Computed values

Task: estimate the r²SCAN+rVV10 result for a Ge(As) center in As1 Ca1 Rb1 (P4/nmm).
Answer: room-temperature width of the acceptor's emission band 0.30 eV and defect's Huang-Rhys factor 11.4

Q: What does the study of a defect (r²SCAN+rVV10, along one configuration coordinate) give for In on Sn's site in RhSnCl5 (P21) (remark: relaxed again to a volume 9% smaller than its try's)?
A: The room-temperature width of the acceptor's emission band is 0.25 eV and the defect's Huang-Rhys factor is 6.7.

Q: What does the study of a defect (r²SCAN+rVV10, along one configuration coordinate) give for a Pd(Ag) center in Ag1 Al1 Cd1 S4 Zn1 (I-4)?
A: The room-temperature width of the acceptor's emission band is 0.36 eV and the defect's Huang-Rhys factor is 16.6.

Q: What does r²SCAN+rVV10 give for a P(S) center in Ag1 B1 Cu1 Ga1 S4 (P2221)?
A: The room-temperature width of the acceptor's emission band is 0.20 eV.

Task: estimate the the study of a defect (r²SCAN+rVV10, along one configuration coordinate) result for a Pd(Ag) center in Ag4 Hg3 Se9 Sn2 (P1).
Answer: room-temperature width of the acceptor's emission band 0.16 eV

Q: What does the study of a defect (r²SCAN+rVV10, along one configuration coordinate) give for a Pd(Ag) center in Ag2 Mg1 O4 Sn1 (C2/c)?
A: The room-temperature width of the acceptor's emission band is 0.23 eV.

Task: estimate the the study of a defect (r²SCAN+rVV10, along one configuration coordinate) result for Mn on Fe's site in FeSi15H14 (P3) (remark: relaxed again to a c axis 6% shorter than its try's).
Answer: room-temperature width of the acceptor's emission band 0.40 eV and defect's Huang-Rhys factor 3.4

Q: What does the study of a defect (r²SCAN, along one configuration coordinate) give for a N(O) center in 3R-LaCuO2?
A: The room-temperature width of the acceptor's emission band is 0.47 eV and the defect's Huang-Rhys factor is 13.6.

Q: What does the study of a defect (r²SCAN, along one configuration coordinate) give for P on S's site in LiAgZnGaAlS5 (P21)?
A: The room-temperature width of the acceptor's emission band is 0.32 eV and the defect's Huang-Rhys factor is 8.4.

Q: What does the study of a defect (r²SCAN, along one configuration coordinate) give for a P(S) center in Ga2 S5 Zn2 (C2)?
A: The room-temperature width of the acceptor's emission band is 0.43 eV and the defect's Huang-Rhys factor is 23.3.

Task: estimate the the study of a defect (r²SCAN+rVV10, along one configuration coordinate) result for Cd on In's site in BeIn2S4 (Pc).
Answer: room-temperature width of the acceptor's emission band 0.42 eV and defect's Huang-Rhys factor 19.2

Task: estimate the the study of a defect (r²SCAN, along one configuration coordinate) result for P on S's site in CuBe2AlS4 (Pmn21).
Answer: room-temperature width of the acceptor's emission band 0.30 eV and defect's Huang-Rhys factor 4.1

Q: What does the study of a defect (r²SCAN, along one configuration coordinate) give for a K(Ba) center in Ba3 Pt1 S3 Se3 Zr1 (Cc)?
A: The room-temperature width of the acceptor's emission band is 0.39 eV and the defect's Huang-Rhys factor is 21.6.

Task: estimate the the study of a defect (r²SCAN, along one configuration coordinate) result for Ni on Cu's site in K4Cu2Te2S (C2/c).
Answer: room-temperature width of the acceptor's emission band 0.35 eV

Task: estimate the the study of a defect (r²SCAN, along one configuration coordinate) result for a P(S) center in Be2 Cd1 Mg1 S4 (I-4).
Answer: room-temperature width of the acceptor's emission band 0.41 eV and defect's Huang-Rhys factor 10.1

Task: estimate the the study of a defect (r²SCAN, along one configuration coordinate) result for a P(S) center in Al1 As1 Be1 S4 Zn3 (P1).
Answer: room-temperature width of the acceptor's emission band 0.32 eV and defect's Huang-Rhys factor 8.8

Task: estimate the the study of a defect (r²SCAN+rVV10, along one configuration coordinate) result for Rb on Sr's site in Sr3Se2Br2 (R-3m).
Answer: room-temperature width of the acceptor's emission band 0.40 eV and defect's Huang-Rhys factor 31.2

Q: What does the study of a defect (r²SCAN+rVV10, along one configuration coordinate) give for a P(S) center in Be1 S3 Zn2 (Cmc21)?
A: The room-temperature width of the acceptor's emission band is 0.38 eV and the defect's Huang-Rhys factor is 9.7.

Q: What does r²SCAN give for a P(S) center in Li4 S5 Zn3 (R3m)?
A: The room-temperature width of the acceptor's emission band is 0.46 eV.

Task: estimate the the study of a defect (r²SCAN, along one configuration coordinate) result for Se on Br's site in Sr3SbBr3 (Pm-3m).
Answer: room-temperature width of the acceptor's emission band 0.28 eV

Task: estimate the the study of a defect (r²SCAN, along one configuration coordinate) result for a Ni(Cu) center in Cu1 Li3 S2 (I-42d).
Answer: room-temperature width of the acceptor's emission band 0.33 eV and defect's Huang-Rhys factor 5.6

Q: What does r²SCAN give for a Sn(Sb) center in Mg1 S4 Sb2 (Pnma)?
A: The room-temperature width of the acceptor's emission band is 0.39 eV.

Task: estimate the the study of a defect (r²SCAN, along one configuration coordinate) result for a Ge(As) center in Al3 As4 Ga1 (P63mc).
Answer: room-temperature width of the acceptor's emission band 0.19 eV and defect's Huang-Rhys factor 3.0

Task: estimate the the study of a defect (r²SCAN+rVV10, along one configuration coordinate) result for a P(S) center in Be2 Cd1 S5 Zn2 (C2).
Answer: room-temperature width of the acceptor's emission band 0.35 eV and defect's Huang-Rhys factor 9.5

Task: estimate the the study of a defect (r²SCAN, along one configuration coordinate) result for a Te(I) center in Al2 Br1 I2 P1 (I-42d).
Answer: room-temperature width of the acceptor's emission band 0.38 eV and defect's Huang-Rhys factor 15.1

Task: estimate the the study of a defect (r²SCAN, along one configuration coordinate) result for a Si(P) center in Al3 As2 Ga1 P2 (C2).
Answer: room-temperature width of the acceptor's emission band 0.18 eV

Q: What does the study of a defect (r²SCAN, along one configuration coordinate) give for a P(S) center in Ag1 Be1 Na1 S4 Si1 (I-4)?
A: The room-temperature width of the acceptor's emission band is 0.45 eV and the defect's Huang-Rhys factor is 15.1.

Task: estimate the the study of a defect (r²SCAN+rVV10, along one configuration coordinate) result for a Sb(Te) center in Cd1 Mg1 Te4 Zn2 (I-4).
Answer: room-temperature width of the acceptor's emission band 0.26 eV and defect's Huang-Rhys factor 11.5

Q: What does the study of a defect (r²SCAN+rVV10, along one configuration coordinate) give for Sb on Te's site in LiZn2InTe4 (P2221)?
A: The room-temperature width of the acceptor's emission band is 0.34 eV and the defect's Huang-Rhys factor is 17.4.

Q: What does r²SCAN+rVV10 give for a S(Cl) center in Al1 Cl8 Pa1 (I-4)?
A: The room-temperature width of the acceptor's emission band is 0.52 eV.

Task: estimate the the study of a defect (r²SCAN, along one configuration coordinate) result for a C(N) center in Al2 Ga1 N4 Sc1 (Cmc21).
Answer: room-temperature width of the acceptor's emission band 0.54 eV and defect's Huang-Rhys factor 9.6

Q: What does the study of a defect (r²SCAN+rVV10, along one configuration coordinate) give for Be on Al's site in CaMgAl2Te2S3 (P3m1)?
A: The room-temperature width of the acceptor's emission band is 0.35 eV and the defect's Huang-Rhys factor is 7.9.